FeAlBP3O12 (P-3) by r²SCAN+U → formation energy -2.57 eV per atom
BaPr5P4 (R-3m) by r²SCAN+rVV10 → density 5.05 g/cm³, energy above competing phases 41 meV/atom, states at Fermi level 0.51 per eV per atom
orthorhombic Sc5As4Se (Immm, no. 71) by r²SCAN → formation energy -1.68 eV per atom
monoclinic Ba4SrFeW2O12 (C2/m, no. 12) by r²SCAN+U → magnetic moment 0.00 μB per atom
trigonal In4C6Te5 (P3m1, no. 156) by r²SCAN+rVV10 → bulk modulus 47 GPa
orthorhombic NiGaAlO4 (Imma, no. 74) by r²SCAN+U+rVV10 → bulk modulus 216 GPa
monoclinic Sr4Dy4AgCu2AuTe6Se6 (Pm, no. 6) by r²SCAN+rVV10 → density 6.84 g/cm³, energy above competing phases 38 meV/atom
triclinic Al3Te5 (P-1, no. 2) by r²SCAN → formation energy -0.44 eV per atom
GaAlN2 (I-42d), temperature: 300, mass of: Al, mass: 65.4 by Boltzmann equation in PET-MAD, on a structure that the potential relaxed and DFT didn't, with Al's mass set to 65.4 → share of the lattice thermal conductivity that is tunnelling between modes at 300 K by the Boltzmann equation in a learned potential, with one element's mass changed 0.53 %, share of the heat-carrying phonons' scattering that is by four-phonon collisions at 300 K by the Boltzmann equation in a learned potential, with one element's mass changed 4.4 %, free path beyond which half of the heat is carried at 300 K by the Boltzmann equation in a learned potential, with one element's mass changed 236.6 nm, lattice thermal conductivity along a at 300 K by the Boltzmann equation in a learned potential, with one element's mass changed 171.60 W/(m K), lattice thermal conductivity along b at 300 K by the Boltzmann equation in a learned potential, with one element's mass changed 171.60 W/(m K), lattice thermal conductivity along c at 300 K by the Boltzmann equation in a learned potential, with one element's mass changed 154.88 W/(m K)
SrCaZr2O6 (Pmc21) by r²SCAN, at 300 K with vibrations → volume at 300 K with vibrations by r2SCAN 13.55 Å³ per atom
cubic LiBa2ReH6 (Fm-3m, no. 225) by r²SCAN with the gap of HSE06, with independent particles → film's extinction coefficient k at 193 nm 1.27, film's refractive index n at 193 nm 2.77
Sc2Mg12N3 (R-3m) by PBEsol → density 2.24 g/cm³, energy above competing phases 25 meV/atom, states at Fermi level 0.28 per eV per atom